compound  space group  case  theory  remark  result
alpha-quartz SiO2  P3221  C on Si's site next to interstitial Cu, charge +1, C2 symmetry, local vibrational mode: the 3rd highest of 4, in a phonon gap  RPBE at r2SCAN's lattice  its lab check passed, but had no case like this; the structure may be metastable in r2SCAN  harmonic frequency 896 cm-1
hydroxylated m-HfO2(-111) with 2.3 terminal and 2.3 bridging OH groups per nm²  -  band of the bend of OH bonded to two Hf (the 3rd highest in wavenumber of 5 such; one mode per cell) at the reacting site after the step (O)2HfCl2* + H2O → (O)2HfCl(OH)* + HCl (earlier: HfCl4 binds at O-H and loses Cl as HCl, then the grafted group loses Cl as HCl to another O-H), 1.3 nm² supercell  r2SCAN+rVV10  such values missed their lab check in r2SCAN+rVV10; the product may have lower forms  harmonic vibrational frequency 787 cm-1; harmonic vibrational frequency upon H-to-D isotopic substitution 561 cm-1
H-saturated Si(100)-2×1 (two H per dimer, one on each Si)  -  band of the bend of SiH bonded to three Si (8 modes per cell) at the reacting site before the step Si-H* + SiCl4 → Si-SiCl3* + HCl, 1.2 nm² supercell  DFT (PBEsol)  -  intensity-weighted ⟨ν̃_harm⟩ 581 cm-1
(0001) face of beta-Si3N4 carrying 6.0 NH2 sites and 6.0 NH sites per nm²  -  band of the symmetric C-H stretch of CH3 bonded to Si (3 modes per cell) at the reacting site after the step N-H* + SiMe3Cl → N-SiMe3* + HCl, 1.5 nm² supercell  DFT (PBEsol)  such values missed their lab check in r2SCAN+rVV10; the product may have lower forms  intensity-weighted ⟨ν̃_harm⟩ 2940 cm-1